Simulation summary

We ran rigid-ion Morse (force field) on Mn4Mg3O7 (Immm) and found that its cell volume per atom is 10.3 Å³ per atom.